Computed values

Ag2MnCoO4 (P-3m1), 1 + 1 superlattice | PBEsol | mass per unit volume: 7.475 g/cc | ⟨dNN⟩: 1.968 Å | lattice constant a: 2.836 Å | unit-cell edge length c: 12.55 Å | mean bond length at the Co site for 6-fold coordination: 1.893 Å | mean bond length at the Mn site for 6-fold coordination: 1.931 Å
K2La2BiSb (Imm2), 1 + 1 superlattice | PBEsol | mass per unit volume: 5.356 g/cc | ⟨dNN⟩: 3.329 Å | lattice constant a: 4.690 Å | lattice constant b: 5.131 Å | unit-cell edge length c: 17.69 Å | mean bond length at the Bi site for 9-fold coordination: 3.457 Å
LiGaSeS (P2/c), 2 + 2 superlattice | PBEsol | mass per unit volume: 4.437 g/cc | ⟨dNN⟩: 2.514 Å | lattice constant a: 6.176 Å | lattice constant b: 7.271 Å | unit-cell edge length c: 6.257 Å | conventional-cell β: 90.55 degrees
Mn2CoNiSi2 (P-3m1), 2 + 2 superlattice | PBEsol | mass per unit volume: 7.130 g/cc | ⟨dNN⟩: 2.332 Å | lattice constant a: 3.909 Å | unit-cell edge length c: 9.985 Å | mean bond length at the Co site for 11-fold coordination: 2.458 Å | mean bond length at the Ni site for 11-fold coordination: 2.497 Å
ordered Hf0.5Ti0.5Si (Pmc2_1), 1 + 1 superlattice | r²SCAN | mass per unit volume: 7.367 g/cc | ⟨dNN⟩: 2.525 Å | lattice constant a: 3.702 Å | lattice constant b: 5.122 Å | unit-cell edge length c: 6.716 Å | mean bond length at the Ti site for 7-fold coordination: 2.685 Å
PbSiGe2 (P3m1) | PBEsol | mass per unit volume: 6.071 g/cc | ⟨dNN⟩: 2.491 Å | lattice constant a: 4.168 Å | unit-cell edge length c: 6.918 Å | mean bond length at the Pb site for 4-fold coordination: 2.640 Å
CoPt (P4/nmm), 4 + 4 superlattice | PBE | mass per unit volume: 15.71 g/cc | ⟨dNN⟩: 2.570 Å | lattice constant a: 2.720 Å | unit-cell edge length c: 14.52 Å | mean bond length at the Co site for 12-fold coordination: 2.577 Å | mean bond length at the Pt site for 12-fold coordination: 2.771 Å [experiment: CoPt (P4/mmm): density = 15.5 g/cm³ (equiatomic permanent-magnet alloy)]
RuIr (P4/nmm), 2 + 2 superlattice | PBE | mass per unit volume: 17.21 g/cc | ⟨dNN⟩: 2.701 Å | lattice constant a: 2.712 Å | unit-cell edge length c: 7.694 Å | mean bond length at the Ir site for 12-fold coordination: 2.725 Å | mean bond length at the Ru site for 12-fold coordination: 2.705 Å
ordered Mg0.25Cd0.25Zn0.5O (P-4m2), 2 + 2 superlattice | LDA | mass per unit volume: 5.549 g/cc | ⟨dNN⟩: 1.981 Å | lattice constant a: 3.268 Å | unit-cell edge length c: 18.57 Å | mean bond length at the Mg site for 4-fold coordination: 1.952 Å | mean bond length at the Cd site for 4-fold coordination: 2.164 Å
yttrium tantalate (I-4m2) | PBE | mass per unit volume: 6.162 g/cc | ⟨dNN⟩: 2.028 Å | lattice constant a: 4.017 Å | unit-cell edge length c: 11.15 Å | mean bond length at the Ta site for 6-fold coordination: 2.013 Å [experiment: YTaO4 (phase not stated): density = 7.5 g/cm³ (Nb-activated phosphor)]
MnFeCo2Pt2Ni2 (Pmmm), 1 + 1 superlattice | PBE | mass per unit volume: 12.12 g/cc | ⟨dNN⟩: 2.584 Å | lattice constant a: 3.672 Å | lattice constant b: 3.733 Å | unit-cell edge length c: 7.357 Å | mean bond length at the Mn site for 12-fold coordination: 2.629 Å
AgAuCu2Sn2 (P4/mmm), 2 + 2 superlattice | r²SCAN | mass per unit volume: 10.20 g/cc | ⟨dNN⟩: 2.706 Å | lattice constant a: 4.124 Å | unit-cell edge length c: 12.81 Å | mean bond length at the Ag site for 9-fold coordination: 2.790 Å | mean bond length at the Au site for 9-fold coordination: 2.801 Å
H2CaCdO2Cl2 (P3m1), 1 + 1 superlattice | r²SCAN | mass per unit volume: 3.452 g/cc | ⟨dNN⟩: 1.731 Å | lattice constant a: 3.780 Å | unit-cell edge length c: 10.01 Å | mean bond length at the Cd site for 3-fold coordination: 2.295 Å | mean bond length at the Ca site for 3-fold coordination: 2.309 Å
PdIr (P-3m1), 4 + 4 superlattice | PBE | mass per unit volume: 16.60 g/cc | ⟨dNN⟩: 2.728 Å | lattice constant a: 2.763 Å | unit-cell edge length c: 18.08 Å | mean bond length at the Ir site for 12-fold coordination: 2.743 Å | mean bond length at the Pd site for 12-fold coordination: 2.787 Å
FeSeS (P21212), 2 + 2 superlattice | PBEsol | mass per unit volume: 6.366 g/cc | ⟨dNN⟩: 2.236 Å | lattice constant a: 4.565 Å | lattice constant b: 5.531 Å | unit-cell edge length c: 6.895 Å | mean bond length at the S site for 4-fold coordination: 2.279 Å
HfVO4 (Cmmm), 1 + 1 superlattice | PBEsol | mass per unit volume: 7.256 g/cc | ⟨dNN⟩: 1.958 Å | lattice constant a: 6.560 Å | lattice constant b: 6.617 Å | unit-cell edge length c: 3.094 Å | mean bond length at the V site for 6-fold coordination: 1.951 Å